We ran DFT (PBEsol) on tetragonal BiO₂Y₂(1 0 1) surface [I4/mmm, #139] (11.1 Å thick film) and found that its E_vac − EF is 2.33 eV.